We ran HSE06-D3(BJ)//r2SCAN+rVV10 on the etch step (*O)3Si(OH) + H2O(g) → (*O)2Si(OH)2 + *OH (H2O breaking the Si-O back bond) on α-cristobalite SiO2(101) surface with 4.9 NH2 groups per nm² (1.63 nm² surface cell) (remark: not checked against measurements; the surface is metastable, as it has a lower form) and found that its E_ads of the reactant (negative if bound) is -0.55 eV and its energy change on forming the product from the separated reactants is -0.01 eV.